Simulation summary

MeSH adsorbed on bare RuO2(110), molecular adsorption, coverage 0.85 nm⁻²; r2SCAN+rVV10 (remark: the slab's magnetism is unchecked; the slab's magnetism is probably much exaggerated; at best metastable, as a reacted form is lower in r2SCAN+rVV10); adsorbate charge state from Bader charge analysis (net charge, electron gain negative) 0.25 e; work function change upon adsorption -0.64 eV; adsorbate spin magnetic moment from Hirshfeld partitioning (absolute value) 0.00 μB
gas-phase reaction Ru(allyl)2(CO)2 → Ru(allyl)(CO)2 + allyl; ωB97M(2)//PBE0-D3(BJ) (remark: not checked against measurements; far from the other functionals); BDE at 298 K 281.6 kJ mol⁻¹
Rh2Si (space group Pnma), (110) facet, outer planes as cut: Si/Si/Rh/Rh at depths of 0.0/0.2/0.4/0.8 Å, axes: 5.5 × 3.9 × 7.4 Å; r2SCAN+rVV10//rev-vdW-DF2 (remark: not checked against measurements); surface energy σ (at mid-range chemical potentials) 2.51 J/m²
Cu interstitial inside the layer of free-standing monolayer 2H-MoTe2; hybrid DFT (HSE06) (remark: such sites, shapes and spins missed their lab check); overall spin moment when the charge is +1 0.0 μB; d(Cu–Mo) to the nearest neighbour at q = +1 2.43 Å; Bader charge on Cu (q = +1) -0.20 e; overall spin moment when the charge is 0 1 μB; d(Cu–Te) to the nearest neighbour at q = 0 2.44 Å; Bader charge on Cu (q = 0) -0.14 e